{"compound": "amorphous InGaZnO4 (cooled at 3 K/ps)", "system": "O atom (bonded to 1 In, 1 Ga and 1 Zn; 3.42 Å from the defect) at interstitial H (charge -1; as a hydroxyl; nearest metals Ga at 2.3 Å, Zn at 2.5 Å, Zn at 2.6 Å, In at 3.0 Å and Zn at 3.1 Å)", "method": "HSE06 on r²SCAN geometries", "remark": "such values missed their lab check; a learned potential made the glass; it may ionize in a larger cell; metals trap two of the electrons, and in HSE06 such forms are almost never as stable as charge +1", "quadrupole coupling C_Q of ¹⁷O [MHz]": 4.74}
{"compound": "amorphous SiO2 with 4.1 OH per nm²", "system": "inhibitor layer of acetic acid (bound by AcOH + OH* → C2H3O2* + H2O), 1.45 nm² cell", "method": "rev-vdW-DF2//r²SCAN+rVV10", "remark": "r2SCAN+rVV10 missed its lab check on layers' densities and losses; one patch of a glass that a learned potential made; the slab has a lower form", "saturation coverage (until sites run out or further molecules gain over 0.5 eV less than the first) [molecules per nm²]": 3.4}